fluorinated (-111) facet of m-HfO2 carrying 18.3 F per nm², one impact of a neutral 50 eV Ar atom, incident at 75° from the normal, on a line that passes 1.62 Å from F 0.6 Å above the top and 1.93 Å from F 1.8 Å above the top, slab at 0 K, at the moment of the greatest force on the projectile | PBEsol on r²SCAN geometries (remark: not checked against measurements; one trajectory, not a mean) | potential energy (relative to the slab at rest and the projectile far away): 7.58 eV
(100) surface of silicon, initially bare with p(2×2) buckled dimers, after addition of 13.5 fluorine atoms per square nanometer, one impact of a neutral 50 eV Ar atom, incident along the normal, on a line that passes 1.99 Å from F 0.9 Å above the top and 1.23 Å from F 0.2 Å below the top, slab at 0 K, at the moment of the greatest force on the projectile | DFT-r2SCAN (remark: not checked against measurements; one trajectory, not a mean) | potential energy (relative to the slab at rest and the projectile far away): 9.02 eV